{"formula": "monoclinic hafnium oxide", "case": "mercury-for-hafnium substitution (Hg(Hf)), μ_tot(q = +2) = 0 μB, μ_tot(q = +1) = 1 μB", "xc": "r²SCAN", "remark": "the host also self-traps holes; such energies were too low in their lab check", "vertical hole photoionization energy of the defect in charge state +2 [eV]": 1.37}
{"formula": "alpha-quartz SiO2", "sg": "P3221", "case": "Pd on Si's site, net spin 0 μB at charge -2 and 1 μB at charge -3", "xc": "HSE", "remark": "a lower electronic state was found; an unsure charge correction; a lower state was found; such energies were too low in their lab check", "vertical optical ionization energy, electron to the conduction band, initial charge state -3 [eV]": 2.84, "vertical emission energy for radiative capture of a hole by the defect in charge state -3 [eV]": 4.98}
{"formula": "4H-silicon carbide", "case": "cobalt interstitial (Co(i)), M_tot = 2 μ_B at q = +1, M_tot = 1 μ_B at q = 0, metastable state at q = 0", "xc": "HSE", "remark": "one charge is never the lowest (negative U); a lower electronic state was found; such energies were too low in their lab check", "vertical optical ionization energy, electron to the conduction band, initial charge state 0 [eV]": 1.81, "vertical emission energy for radiative capture of a hole by the defect in charge state 0 [eV]": 1.33}
{"formula": "β-silicon nitride", "sg": "P63/m", "case": "niobium-for-silicon substitution (Nb(Si)), M_tot = 0 μ_B at q = -3, M_tot = 1 μ_B at q = -4, metastable state at q = -3", "xc": "r²SCAN", "remark": "one charge is never the lowest (negative U); an unsure charge correction; such energies were too low in their lab check", "vertical optical ionization energy, electron to the conduction band, initial charge state -4 [eV]": 1.36, "vertical emission energy for radiative capture of a hole by the defect in charge state -4 [eV]": 3.63}
{"formula": "InGaZnO4", "sg": "P2/m", "case": "Zn on Ga's site next to a vacancy of O, with its cations ordered, on the O site with 2 Ga + 2 Zn neighbours at a mean 1.99 Å, net spin 1 μB at charge 0 and 0 μB at charge -1", "xc": "DD-r²SCAN", "remark": "one charge is never the lowest (negative U); such values missed their lab check", "vertical optical ionization energy, electron to the conduction band, initial charge state -1 [eV]": 1.81, "vertical emission energy for radiative capture of a hole by the defect in charge state -1 [eV]": 2.27}
{"formula": "monoclinic zirconia", "sg": "P21/c", "case": "germanium-for-zirconium substitution (Ge(Zr)), μ_tot(q = 0) = 0 μB, μ_tot(q = -1) = 1 μB", "xc": "r²SCAN", "remark": "one charge is never the lowest (negative U); such energies were too low in their lab check", "vertical optical ionization energy, electron to the conduction band, initial charge state -1 [eV]": 2.65}